Simulation summary

tetragonal Au₂Zr (I4/mmm) was studied in r2SCAN meta-GGA, where its spin magnetic moment of Zr equals 0.22 Bohr magnetons.
B2 ZrCo (Pm-3m) was studied in DFT-LDA, where its spin magnetic moment of Zr equals 0.00 Bohr magnetons and its spin magnetic moment of Co equals 0.00 Bohr magnetons.
L12 AlZr₃ was studied in MS2, where its spin magnetic moment of Zr equals 0.00 Bohr magnetons.
hexagonal ZrCl₃ (P6₃/mcm) was studied in r2SCANh, where its spin magnetic moment of Zr equals 0.26 Bohr magnetons.
Within r2SCAN0, C15 ZrCo2 (Fd-3m) is found to have a spin magnetic moment of Zr of 0.76 Bohr magnetons and a spin magnetic moment of Co of 2.14 Bohr magnetons.
Within vdW-DF-cx, Zr2Co (I4/mcm) is found to have a spin magnetic moment of Zr of 0.00 Bohr magnetons and a spin magnetic moment of Co of 0.00 Bohr magnetons.
Within r2SCANh, C15 Zn₂Zr is found to have a spin magnetic moment of Zr of 0.69 Bohr magnetons.